Calculated properties

- cubic Ir (space group Fm$\bar{3}$m), Cl interstitial defect ($\mathrm{Cl_{i}}$): DFT (r2SCAN) (remark: not checked against measurements; may not be converged with the cell's size) formation energy relative to that of Cl's most stable site 3.75 eV
- methylated amorphous SiO2 (a model of SiOCH), with 2.8 Si-CH3 and 1.4 OH per nm², reaction O-H* + Ru(PhEt)(Et-chd) → O-Ru(Et-chd)(PhEt·H)* (Ru(PhEt)(Et-chd) = (1-ethyl-1,4-cyclohexadiene)(ethylbenzene)ruthenium), 1.45 nm² cell: r2SCAN+rVV10 (remark: one patch of a glass that a learned potential made; the slab may have a lower form) Bader charge of the reacting O atom at the transition state -1.46 e, Bader charge of the reacting H atom at the transition state 0.45 e, Bader charge of the reacting Ru atom at the transition state 0.77 e, Bader charge of the reacting C atom at the transition state -0.16 e
- InGaZnO$_4$ in a low-density amorphous state at 4.75 g/cm³, In atom (bonded to 5 O at 2.13 to 2.16 Å), defect-free, quenched sample 5: HSE06 on r2SCAN geometries (remark: such values missed their lab check, which had only other elements; a learned potential made the glass) quadrupole coupling C_Q of ¹¹⁵In 229 MHz
- hexagonal Ru (space group P6$_3$/mmc), exchange of a solute Ge atom with a neighboring Ru vacancy, 2.7 Å jump with fractional vector 1, 1, 0: RPBE (remark: not checked against measurements) energy barrier 0.47 eV
- single Mo adatom on Co(1 ML, pseudomorphic)/Cu(100): DFT-PBEsol (remark: the added element's arrangement is assumed) distance to the nearest Co atom (at the easiest hop's saddle) 2.08 Å, height above the clean surface's outermost atom (at the easiest hop's saddle) 1.24 Å, Bader charge (at the easiest hop's saddle) 0.46 e, magnitude of its Hirshfeld spin moment (at the easiest hop's saddle) 0.63 μB
- m-HfO$_2$, substitutional Te impurity at the O site ($\mathrm{Te_{O}}$), on the O site with 3 Hf neighbours at a mean 2.08 Å, net spin 1 μB at charge +1 and 0 μB at charge 0: r2SCAN + one-dimensional multiphonon theory with HSE06 coupling (remark: it has rearranged away from the named sites; one charge is never the lowest (negative U); the host also self-traps holes; depends on where the coupling is taken; such values missed their lab check badly, and real capture can be far faster) direct multiphonon capture cross-section at 300 K (hole capture at charge 0) 3.3e-19 cm²
- bare W(110), HfCl4 adsorbed on a full inhibitor layer of HCOOH (bound by HCOOH → CHO2* + ½ H2; 7.4 per nm²), less one molecule per cell,, 1.48 nm² cell: r2SCAN+rVV10 (remark: not checked against measurements) molecular adsorption energy (negative if bound) -1.96 eV
- (Zn, W)-codoped w-AlN with Zn on 6.25% and W on 2.08% of cation sites, stress-free, one quasi-random Al44Zn3WN48 cell: hybrid DFT (HSE06) (remark: the same calculation in r2SCAN+rVV10 missed its lab check) electromechanical coupling kt² 7.0 %
- fluorite-type CoSi$_2$(111)/Cl (8.2 nm⁻²)/CoSi$_2$(111) junction with both leads Si-terminated, listed from the bottom up, close-packed rows parallel, the two leads aligned: DFT (r2SCAN) (remark: this method missed its lab check; an idealized interface; a small or negative work is unsure; a lower structure may exist) work of separation (at the weakest cut) 0.08 J/m²
- clean TiN (100) facet, reaction Ru(dmbd)(CO)3 → Ru(CO)3* + dmbd* (Ru(dmbd)(CO)3 = tricarbonyl(2,3-dimethylbutadiene)ruthenium) at a full inhibitor layer of trimethoxy(propyl)silane (bound by Si(nPr)(OMe)3 → SiC5H13O2* + CH3O*; 1.7 per nm²), less one molecule per cell,, 1.78 nm² cell: rev-vdW-DF2//r2SCAN+rVV10 (remark: not checked against measurements; an unconfirmed saddle) transition-state energy (relative to the separated reactants) -0.10 eV, activation barrier (from the adsorbed state) 1.07 eV, shift of the transition-state energy by the inhibitor (inhibited less uninhibited surface, each at its best site) 0.39 eV
- ring-opening reaction of cyclo[CCCHCHCHCH]* to adsorbed CCHCHCHCHC over Mo(110): rev-vdW-DF2 (remark: this method missed its lab check) activation barrier from the adsorbed reactant 0.82 eV
- elementary step CF$_3$C(O)$_2$CHC(CF$_3$)O* + * → CHC(CF$_3$)O* + CF$_3$C(O)O* on Rh(111): optB88-vdW//rev-vdW-DF2 (remark: not checked against measurements) reaction energy (each species adsorbed separately) -0.88 eV